Sr2CoTeO6 in P21/c was studied in r2SCAN+U shifted to the HSE06 gap, where its threshold energy for direct absorption of 1 per micrometer equals 4.21 eV, its calculated offset of the absorption onset above the band gap equals 0.96 eV, its threshold energy for direct absorption of 10 per micrometer equals 4.79 eV, its α_dir(589 nm) equals 0.00 per μm and its ideal PCE at 0.5 μm absorber thickness (direct transitions only) equals 0.2 %.
Within r2SCAN+rVV10, C₁₂H₁₅Cl₂CoN₄O in P-1 is found to have an energy spacing of the two uppermost valence bands of 0.00 eV.